Simulation summary

NiSr2Si3 (Pmm2), neutral missing silicon atom (V_{Si}) (next to 2 Ni and 1 Si), 24-atom cell, from the pure elements; GGA-PBEsol; formation energy: 2.38 eV
Cu3MnTe4 (P-43m), neutral manganese-on-tellurium antisite (Mn_{Te}), 32-atom cell, from the pure elements; r²SCAN; formation energy: 1.97 eV
ordered Mg0.75Cd0.125Zn0.125O (Cmmm), neutral missing oxygen atom (V_{O}) (next to 5 Mg and 1 Zn), 32-atom cell, from the pure elements; DFT-LDA; formation energy: 6.44 eV
Al6Ni3CoRu2 (P4mm), neutral aluminum-on-nickel antisite (Al_{Ni}) (next to 8 Al, 5 Ni and 1 Ru), 48-atom cell, from the pure elements; BEEF-vdW (remark: doubtful: it includes the strain energy of another functional's geometry); formation energy: 1.75 eV
Pd3RhCa4 (P4/mmm), neutral rhodium-on-palladium antisite (Rh_{Pd}) (site 1 of 3), 32-atom cell, from the pure elements; r²SCAN; formation energy: 0.83 eV
Al4NAs3 (C2), neutral aluminum interstitial (Al_{i}), 48-atom cell, from the pure elements; GGA-PBEsol; formation energy: -0.51 eV
In7GaAs7Sb (Cm), neutral Ga interstitial, 32-atom cell, from the pure elements; SevenNet-l3i5 (machine-learned potential); formation energy: 1.63 eV
TlAlI4 (P21/c), neutral I vacancy (site 4 of 4), 24-atom cell, from the pure elements; HSE; formation energy: 2.65 eV
Al3Ir2 (P-3m1), neutral aluminum interstitial (Al_{i}), 45-atom cell, Al-rich; DFT-LDA (remark: doubtful: it includes the strain energy of another functional's geometry); formation energy: -1.10 eV
BaAgAl3 (I4mm), neutral Ag-on-Al antisite (5-fold site), 25-atom cell, from the pure elements; SevenNet-0 (machine-learned potential); formation energy: 0.18 eV
Pd2PtMn (P4/mmm), neutral platinum-on-manganese antisite (Pt_{Mn}), 32-atom cell, from the pure elements; GGA-PBEsol; formation energy: 0.95 eV
Sr3RaS4 (Cmmm), neutral strontium interstitial (Sr_{i}), 32-atom cell, from the pure elements; GGA-PBEsol; formation energy: 3.49 eV
Nb5TaAs2P4 (P1), neutral arsenic-on-niobium antisite (As_{Nb}) (site 3 of 5), 48-atom cell, from the pure elements; r²SCAN+SOC (remark: doubtful: it includes the strain energy of another functional's geometry); formation energy: 4.31 eV
Ga2Cu2Y (P4/nmm), neutral gallium-on-copper antisite (Ga_{Cu}) (4-fold site), 30-atom cell, from the pure elements; HSE (remark: doubtful: it includes the strain energy of another functional's geometry); formation energy: -0.56 eV
Ta2AlTiC4 (P2/m), neutral missing tantalum atom (V_{Ta}) (site 2 of 2), 32-atom cell, from the pure elements; r²SCAN-L (remark: doubtful: it includes the strain energy of another functional's geometry); formation energy: 6.38 eV
Pt3Sr (R-3m), neutral missing strontium atom (V_{Sr}) (16-fold site), 36-atom cell, Pt-rich; HSE (remark: doubtful: it includes the strain energy of another functional's geometry); formation energy: 0.24 eV